HSE06 hybrid DFT predicts that a neutral gallium antisite on the lanthanum site (Ga_La) in triclinic SrLaGa2 (space group P-1, #2) (32-atom supercell, referenced to the pure elements) (remark: doubtful: it includes the strain energy of another functional's geometry) has a formation energy E_f of 1.68 eV. HSE12s predicts that a (010)-oriented monoclinic Bi3SbSe6 surface (space group P21/m, #11) (8.2 Å thick film) has an E_vac − E_CBM of 3.82 eV. r2SCAN meta-GGA predicts that orthorhombic Zr2CoNiPd2Ge3 (space group Amm2, #38) has a ρ_calc of 8.698 g/cm^3, an average distance from each atom to its closest neighbor of 2.502 Å, an a-axis lattice constant of 4.006 Å, a b-axis lattice constant of 10.49 Å, a length of lattice vector c of 6.637 Å and a Pd–neighbour distance averaged over the 10 closest atoms of 2.729 Å. r2SCAN meta-GGA predicts that a neutral missing chlorine atom (V_Cl) (2-fold site) in tetragonal potassium manganese chloride (space group I4/mcm, #140) (30-atom host supercell) (remark: doubtful) has a net μ_spin per cell of 0.000 μB and a largest single-site spin moment (m_max) of 4.398 μB. HSE06 hybrid DFT gives rhombohedral Sc7NiBr12 (space group R-3, #148) (remark: doubtful) a theoretical largest spacing between adjacent energy levels near the Fermi level of 0.998 eV. HISS gives monoclinic Mn3Rh2Se8 (space group C2/m, #12) (remark: not the ground state) a theoretical bandgap energy of 0.00 eV. DFT (PBEsol) predicts that monoclinic CaMnF5 (space group C2/c, #15) (remark: not the ground state) has a theoretical largest spacing between adjacent energy levels near the Fermi level of 0.615 eV and a theoretical highest occupied to lowest unoccupied eigenvalue gap of 0.091 eV. PET-OMat-S (machine-learned potential) gives Cs substituting for Ba in Ba2Sc2O5 (space group Pbam) (1 in 8) a substitution energy of 4.16 eV. HSE06 hybrid DFT gives a (11-20)-oriented trigonal Zr3NbGa2C2 surface (space group P3m1, #156) (6.5 Å thick film) an electronic DOS in a window of about ±0.2 eV centered on the Fermi energy of 0.446 states/eV per atom. HSE06 hybrid DFT predicts that a neutral Hf-on-V antisite in HfTaV2Ge2 (space group P4mm) (24-atom cell) has an electronic DOS in a window of about ±0.4 eV centered on the Fermi energy of 0.320 states/eV per atom. HSE06 hybrid DFT predicts that a (100)-oriented orthorhombic MgH2OCl2 surface (space group Pnma, #62) (8.8 Å thick film) has a theoretical bandgap energy of 6.16 eV. r2SCAN+D3(BJ)-ATM gives a neutral missing selenium atom (V_Se) (site 2 of 3) in triclinic PdSe6Br2 (space group P-1, #2) (27-atom supercell, referenced to the pure elements) a formation energy E_f of 1.16 eV.